Simulation summary

With SCAN, we obtain for a neutral missing Sn atom (site 2 of 2) in SnGe<sub>2</sub> (#156) (Ge-rich environment, 24 atoms per supercell) (remark: doubtful: it includes the strain energy of another functional's geometry) a defect formation energy of 3.2 eV. Calculations on a neutral N vacancy (next to 6 Zr) in ZrTiN2 (R-3m) (32-atom cell, from the pure elements) with r2SCAN meta-GGA (remark: doubtful: it includes the strain energy of another functional's geometry) yield a defect formation energy of 3.5 eV.